Calculated properties

CeAl4 (I4/mmm) was studied in r2SCAN meta-GGA, where its distance between nearest aluminum atoms equals 2.53 Å and its minimum cerium–aluminum bond distance d_min equals 3.29 Å.
Within r²SCAN+rVV10, C20H14Cl2 (P21/c) is found to have a minimum carbon–hydrogen bond distance d_min of 1.08 Å, a distance between nearest carbon atoms of 1.37 Å and a minimum carbon–chlorine bond distance d_min of 1.74 Å.
MgZn3Al12 (P4/mmm) was studied in r2SCAN meta-GGA, where its distance between nearest aluminum atoms equals 2.81 Å, its minimum zinc–aluminum bond distance d_min equals 2.81 Å and its minimum magnesium–aluminum bond distance d_min equals 2.83 Å.
Within r2SCAN meta-GGA, Ca6Si2Sb (Immm, orthorhombic) is found to have a distance between nearest silicon atoms of 2.37 Å, a minimum calcium–silicon bond distance d_min of 3.00 Å and a minimum calcium–antimony bond distance d_min of 3.26 Å.
Within r2SCAN meta-GGA, La4Sn3 (I-43d, cubic) is found to have a minimum lanthanum–tin bond distance d_min of 3.26 Å.
Within r2SCAN meta-GGA, GaSi23 (Pm-3n, cubic) is found to have a distance between nearest silicon atoms of 2.35 Å and a minimum gallium–silicon bond distance d_min of 3.24 Å.
K2Hg3Ge2S8 (Aea2, orthorhombic) was studied in r²SCAN+rVV10, where its minimum germanium–sulfur bond distance d_min equals 2.17 Å, its minimum mercury–sulfur bond distance d_min equals 2.36 Å and its minimum potassium–sulfur bond distance d_min equals 3.20 Å.
Within r2SCAN meta-GGA, MgAg14Sb (Amm2) is found to have a distance between nearest silver atoms of 2.87 Å, a minimum silver–antimony bond distance d_min of 2.92 Å and a minimum magnesium–silver bond distance d_min of 2.93 Å.
Within r²SCAN+rVV10, SrSe3 (Pc, monoclinic) is found to have a distance between nearest selenium atoms of 2.38 Å and a minimum strontium–selenium bond distance d_min of 3.11 Å.
Cu5FeO8 (F-43m, cubic) was studied in r²SCAN+U, where its minimum iron–oxygen bond distance d_min equals 1.89 Å and its minimum copper–oxygen bond distance d_min equals 1.93 Å.
Within r2SCAN meta-GGA, Ag2CuMgF6 (P21/c, monoclinic) is found to have a minimum copper–fluorine bond distance d_min of 1.89 Å, a minimum magnesium–fluorine bond distance d_min of 1.97 Å and a minimum silver–fluorine bond distance d_min of 2.43 Å.
Within r²SCAN+rVV10, C15H18O4S (P-1, triclinic) is found to have a minimum carbon–hydrogen bond distance d_min of 1.08 Å, a distance between nearest carbon atoms of 1.33 Å, a minimum carbon–oxygen bond distance d_min of 1.39 Å and a minimum oxygen–sulfur bond distance d_min of 1.45 Å.
Na2Ni(CN)4·3H2O (P-1, triclinic) was studied in r²SCAN+rVV10, where its minimum oxygen–hydrogen bond distance d_min equals 0.97 Å, its minimum carbon–nitrogen bond distance d_min equals 1.16 Å, its minimum nickel–carbon bond distance d_min equals 1.83 Å and its minimum sodium–oxygen bond distance d_min equals 2.35 Å.
Rb3Mg2USe6 (C2/m, monoclinic) was studied in r²SCAN+rVV10, where its minimum uranium–selenium bond distance d_min equals 2.77 Å, its minimum magnesium–selenium bond distance d_min equals 2.79 Å and its minimum rubidium–selenium bond distance d_min equals 3.38 Å.
Ba3Ce2O5F2 (I4/mmm, tetragonal) was studied in r²SCAN+U, where its minimum cerium–oxygen bond distance d_min equals 2.28 Å, its minimum barium–fluorine bond distance d_min equals 2.59 Å and its minimum barium–oxygen bond distance d_min equals 2.73 Å.
Within r2SCAN meta-GGA, CsRb2RuF6 (Pmmn) is found to have a minimum ruthenium–fluorine bond distance d_min of 1.99 Å, a minimum rubidium–fluorine bond distance d_min of 2.76 Å and a minimum cesium–fluorine bond distance d_min of 2.87 Å.
Within r2SCAN meta-GGA, BaSr2In9 (R-3m, rhombohedral) is found to have a distance between nearest indium atoms of 3.06 Å, a minimum strontium–indium bond distance d_min of 3.61 Å and a minimum barium–indium bond distance d_min of 3.70 Å.
Within r2SCAN meta-GGA, Sc3Al4Si2 (P-62m, hexagonal) is found to have a minimum aluminum–silicon bond distance d_min of 2.56 Å, a distance between nearest aluminum atoms of 2.64 Å and a minimum scandium–aluminum bond distance d_min of 2.74 Å.
ZrTa2Tc3 (P4/mmm, tetragonal) was studied in r2SCAN meta-GGA, where its minimum tantalum–technetium bond distance d_min equals 2.73 Å and its minimum zirconium–technetium bond distance d_min equals 2.83 Å.
Ca3Au2As (P-3m1) was studied in r2SCAN meta-GGA, where its minimum calcium–gold bond distance d_min equals 3.02 Å and its minimum calcium–arsenic bond distance d_min equals 3.08 Å.
Within r2SCAN meta-GGA, NaBe2GaF8 (C2/m) is found to have a minimum beryllium–fluorine bond distance d_min of 1.46 Å, a minimum gallium–fluorine bond distance d_min of 1.86 Å and a minimum sodium–fluorine bond distance d_min of 2.25 Å.
Within r²SCAN+rVV10, C14H8N6S2 (P-1, triclinic) is found to have a minimum carbon–hydrogen bond distance d_min of 1.08 Å, a minimum carbon–nitrogen bond distance d_min of 1.33 Å and a minimum nitrogen–sulfur bond distance d_min of 1.61 Å.
LaCu6 (P21/c) was studied in r2SCAN meta-GGA, where its distance between nearest copper atoms equals 2.41 Å and its minimum lanthanum–copper bond distance d_min equals 2.87 Å.
Within r²SCAN+U+rVV10, Rb3TlCr2Br9 (P-3m1, trigonal) is found to have a minimum chromium–bromine bond distance d_min of 2.52 Å, a minimum thallium–bromine bond distance d_min of 3.08 Å and a minimum rubidium–bromine bond distance d_min of 3.65 Å.